DFT (PBEsol) predicts that tetragonal CuAgIn2S4 [P-4m2] (m/n superlattice, m = 2, n = 2) has a density ρ of 4.946 g/cm^3, a mean distance to the closest neighbouring atom of 2.409 Å, an a-axis length of 3.946 Å, a c of 22.82 Å, a mean Cu–neighbor distance (4 nearest neighbors) of 2.292 Å and a mean Ag–neighbor distance (4 nearest neighbors) of 2.497 Å.
DFT (PBEsol) predicts that Ge4S2TeSe [Pm] (2 + 2 superlattice) has a density ρ of 5.394 g/cm^3, a mean distance to the closest neighbouring atom of 2.585 Å, an a-axis length of 6.705 Å, a unit-cell edge length b of 3.906 Å, a c of 13.36 Å and an angle between the a and c axes of the conventional cell of 99.06 degrees.
DFT (PBE) predicts that B3 AlSb has a density ρ of 4.082 g/cm^3, a mean distance to the closest neighbouring atom of 2.698 Å, an a-axis length of 6.232 Å and a mean Sb–neighbor distance (4 nearest neighbors) of 2.698 Å. Experimentally, AlSb (F-43m) has a density of 4.22 g/cm³ (zincblende) and a = 6.13 Å (single crystal, 300 K).
DFT (PBEsol) gives orthorhombic ZrVRe [Imma] a density ρ of 11.01 g/cm^3, a mean distance to the closest neighbouring atom of 2.742 Å, an a-axis length of 5.198 Å, a unit-cell edge length b of 5.202 Å, a c of 7.329 Å and a mean Zr–neighbor distance (16 nearest neighbors) of 3.079 Å.
DFT (PBEsol) predicts that monoclinic CoPdNi2Ge2Si2 [Pm] (m/n superlattice, m = 2, n = 2) has a density ρ of 7.714 g/cm^3, a mean distance to the closest neighbouring atom of 2.316 Å, an a-axis length of 5.860 Å, a unit-cell edge length b of 3.331 Å, a c of 10.68 Å and an angle between the a and c axes of the conventional cell of 90.20 degrees.
PBE+D3(BJ) predicts that rhombohedral MoTeSe [R3m] has a density ρ of 7.697 g/cm^3, a mean distance to the closest neighbouring atom of 2.596 Å, an a-axis length of 3.393 Å, a c of 19.63 Å and a mean Te–neighbor distance (3 nearest neighbors) of 2.713 Å.
PBE+D3(BJ) gives hexagonal TaSSe [P-6m2] a density ρ of 8.212 g/cm^3, a mean distance to the closest neighbouring atom of 2.531 Å, an a-axis length of 3.361 Å, a c of 24.15 Å and a mean Ta–neighbor distance (6 nearest neighbors) of 2.532 Å.
DFT (PBE) predicts that orthorhombic Ti2TaNbSi2Ge2 [Pmm2] (m/n superlattice, m = 2, n = 2) has a density ρ of 7.353 g/cm^3, a mean distance to the closest neighbouring atom of 2.700 Å, an a-axis length of 2.980 Å, a unit-cell edge length b of 16.84 Å, a c of 5.138 Å and a mean Ta–neighbor distance (12 nearest neighbors) of 2.854 Å.
DFT (PBE) gives orthorhombic HfTiO4 [Pmma] (m/n superlattice, m = 2, n = 2) a density ρ of 6.214 g/cm^3, a mean distance to the closest neighbouring atom of 1.996 Å, an a-axis length of 3.920 Å, a unit-cell edge length b of 3.904 Å, a c of 10.14 Å and a mean Ti–neighbor distance (6 nearest neighbors) of 1.988 Å. When HfTiO4 (Pbcn) is measured, the density is 7.21 g/cm³.
r2SCAN meta-GGA gives tetragonal Al2LaSbO6 [P4/mmm] (m/n superlattice, m = 2, n = 2) a density ρ of 6.428 g/cm^3, a mean distance to the closest neighbouring atom of 2.027 Å, an a-axis length of 3.759 Å, a c of 15.02 Å, a mean La–neighbor distance (12 nearest neighbors) of 2.667 Å and a mean Sb–neighbor distance (12 nearest neighbors) of 2.646 Å.
rev-vdW-DF2 gives trigonal WMoSeSTe2 [P3m1] (m/n superlattice, m = 2, n = 2) a density ρ of 8.127 g/cm^3, a mean distance to the closest neighbouring atom of 2.573 Å, an a-axis length of 3.382 Å, a c of 26.65 Å, a mean Se–neighbor distance (3 nearest neighbors) of 2.548 Å and a mean S–neighbor distance (3 nearest neighbors) of 2.444 Å.
rev-vdW-DF2 predicts that PdCl2 [C2/c] has a density ρ of 4.192 g/cm^3, a mean distance to the closest neighbouring atom of 2.326 Å, an a-axis length of 12.07 Å, a unit-cell edge length b of 3.718 Å, a c of 6.413 Å and an angle between the a and c axes of the conventional cell of 102.6 degrees. Experimentally, PdCl2 (orthorhombic, Pnnm) has a density of 4 g/cm³ (291 K).
DFT (PBEsol) predicts that In2AlGaP4 [P-4m2] (2 + 2 superlattice) has a density ρ of 4.125 g/cm^3, a mean distance to the closest neighbouring atom of 2.417 Å, an a-axis length of 3.998 Å, a c of 22.68 Å, a mean Ga–neighbor distance (4 nearest neighbors) of 2.384 Å and a mean Al–neighbor distance (4 nearest neighbors) of 2.381 Å.
r2SCAN meta-GGA predicts that trigonal ZnPbHg2S2Te2 [P3m1] (m/n superlattice, m = 2, n = 2) has a density ρ of 6.710 g/cm^3, a mean distance to the closest neighbouring atom of 2.637 Å, an a-axis length of 4.294 Å, a c of 30.78 Å, an average nearest-neighbor distance for zinc atoms of 2.374 Å and an average nearest-neighbor distance for lead atoms of 3.034 Å.
DFT (PBE) gives TiGaAl2As4 [P-4m2] a density ρ of 4.079 g/cm^3, a mean distance to the closest neighbouring atom of 2.492 Å, an a-axis length of 4.050 Å, a c of 11.70 Å and a mean As–neighbor distance (4 nearest neighbors) of 2.498 Å.
DFT (PBE) predicts that monoclinic Cd2Hg2S2TeSe [Pm] (m/n superlattice, m = 2, n = 2) has a density ρ of 6.244 g/cm^3, a mean distance to the closest neighbouring atom of 2.640 Å, an a-axis length of 8.787 Å, a unit-cell edge length b of 4.379 Å, a c of 12.39 Å and an angle between the a and c axes of the conventional cell of 90.22 degrees.
DFT (PBE) gives GaAs [R-3m] a density ρ of 4.978 g/cm^3, a mean distance to the closest neighbouring atom of 2.491 Å, an a-axis length of 4.071 Å, a c of 20.17 Å and a mean As–neighbor distance (4 nearest neighbors) of 2.500 Å. As measured, GaAs (F-43m) has a density of 5.3 g/cm³ (298 K).
DFT (PBE) predicts that orthorhombic TaV [Cmmm] (m/n superlattice, m = 1, n = 1) has a density ρ of 11.97 g/cm^3, a mean distance to the closest neighbouring atom of 2.711 Å, an a-axis length of 3.216 Å, a unit-cell edge length b of 4.582 Å, a c of 4.365 Å and a mean V–neighbor distance (8 nearest neighbors) of 2.755 Å.
DFT (PBEsol) predicts that trigonal AlGa2P3 [P3m1] has a density ρ of 3.550 g/cm^3, a mean distance to the closest neighbouring atom of 2.357 Å, an a-axis length of 3.853 Å, a c of 9.436 Å and a mean Al–neighbor distance (4 nearest neighbors) of 2.362 Å.
DFT (PBEsol) gives Pb3CdS4 [R-3m] a density ρ of 7.428 g/cm^3, a mean distance to the closest neighbouring atom of 2.864 Å, an a-axis length of 4.087 Å, a c of 39.97 Å and a mean S–neighbor distance (6 nearest neighbors) of 2.891 Å.
DFT-LDA gives trigonal InBPSb [P3m1] a density ρ of 5.496 g/cm^3, a mean distance to the closest neighbouring atom of 2.185 Å, an a-axis length of 3.851 Å, a c of 6.550 Å and a mean In–neighbor distance (4 nearest neighbors) of 2.543 Å.
DFT (PBEsol) predicts that orthorhombic FeCoPt4Ni2 [Pmmm] (m/n superlattice, m = 1, n = 1) has a density ρ of 16.18 g/cm^3, a mean distance to the closest neighbouring atom of 2.620 Å, an a-axis length of 3.634 Å, a unit-cell edge length b of 5.340 Å, a c of 5.355 Å and a mean Fe–neighbor distance (12 nearest neighbors) of 2.642 Å.
DFT (PBE) gives tetragonal Ru4Ir2CoNi [P4/mmm] (m/n superlattice, m = 1, n = 1) a density ρ of 14.20 g/cm^3, a mean distance to the closest neighbouring atom of 2.630 Å, an a-axis length of 3.719 Å, a c of 7.665 Å, a mean Co–neighbor distance (12 nearest neighbors) of 2.648 Å and a mean Ni–neighbor distance (12 nearest neighbors) of 2.665 Å.
DFT (PBE) predicts that rhombohedral BaSrTi2O6 [R-3m] (m/n superlattice, m = 2, n = 2) has a density ρ of 5.473 g/cm^3, a mean distance to the closest neighbouring atom of 2.149 Å, an a-axis length of 5.637 Å, a c of 27.56 Å, a mean Ba–neighbor distance (12 nearest neighbors) of 2.834 Å and a mean Sr–neighbor distance (12 nearest neighbors) of 2.800 Å.